* antimony monophosphide [P-1], neutral P interstitial (P_i), 36-atom cell: HSE06+D3(BJ) density of states within about 0.4 eV of the Fermi level 0.140 states/eV per atom
* Cs2CeI6 [Fm-3m]: r2SCAN (remark: doubtful: it includes the strain energy of another functional's geometry) formation energy -1.75 eV per atom
* Cu3Ta4 [P6/mmm]: mBEEF volume 14.7 Å³ per atom
* Ni2LaBaAs2 (11-20) surface [P-3m1], 4.1 Å film: PBEsol+DMFT largest lasting moment of a d shell in the paramagnet 0.246 μB, largest instantaneous moment of a d shell 0.978 μB, mass enhancement of the quasiparticles 1.520
* stillwellite-type LaBSiO5 [P3_1]: HSE06 calculated widest gap near the Fermi level 7.092 eV, calculated gap between filled and empty levels 7.092 eV
* AlBN2 (11-20) surface [R3m], 4.3 Å film: HSE06 electron affinity 3.21 eV
* V3Ti [Fm-3m], neutral vacant vanadium site (Va_V) (next to 4 Ti and 4 V), 32-atom cell: r2SCAN mean outward shift of the defect site's first shell of neighbours -0.227 Å, largest shift of a host atom 0.473 Å
* CuIrMg4 [I422]: HSE06 density of states within about 0.4 eV of the Fermi level 0.202 states/eV per atom
* Al12Si (001) surface [Im-3], 3.8 Å film: HISS work function 3.91 eV
* ZnCo2ScGe2 (11-20) surface [P-3m1], 7.9 Å film: HSE06 calculated band gap 0.00 eV
* Cs2BaCdHgS4 [Cm]: HSE06 (remark: doubtful: it includes the strain energy of another functional's geometry) energy of mixing from Cs2BaCd2S4 and Cs2BaHg2S4 in the C2/m structure -0.742 meV/atom
* VMo3S4Se4 [Imm2], W substituting for Mo (W_Mo) (next to 4 S and 2 Se), 1 in 6: r2SCAN density of states within about 0.4 eV of the Fermi level 0.285 states/eV per atom
* YHBrI [R3m]: rev-vdW-DF2 mean electron effective mass 0.96 electron masses
* Hg3CdSTe3 [Amm2], In substituting for Cd (InCd), 1 in 4: PBEsol substitution energy 0.47 eV
* WZrPdSe6, As substituting for Se (AsSe) (site 4 of 6) in a sheet, 1 in 18: PBEsol (remark: doubtful) work function 5.25 eV
* Nb3Ru [Immm], (100) surface, 9.6 Å film: PBEsol work function 4.12 eV
* Y4SeS2 [R-3m]: r2SCAN volume 24.2 Å³ per atom
* Fe5Co3Pd2 [P4/mmm], (110) surface, 7.7 Å film: r2SCAN surface energy 2.24 J/m²
* Ni2Cu2AgCa [Imm2]: TM volume 14.1 Å³ per atom
* Ga2LaSr [P-1], Ge substituting for Ga (GeGa) (8-fold site), 1 in 16: PET-MAD-S 1.6 (machine-learned potential) substitution energy -0.46 eV
* Hg3Zn2Se2Te3 [Cm], (010) surface, 8.7 Å film: PBEsol+D3(BJ) calculated band gap 1.19 eV
* FeMnBaP2, thin film exposing the (100) face, about 8 Å thick: vdW-DF2 net magnetic moment 0.64 μB per atom
* Cu2C3S3 [P-1], rhenium replacing sulfur (site 1 of 3), 1 in 12: HISS density of states within about 0.4 eV of the Fermi level 0.191 states/eV per atom
* barium hexafluorostannate (001) surface [Fm-3m], 13.6 Å film: r2SCAN ionization potential 9.14 eV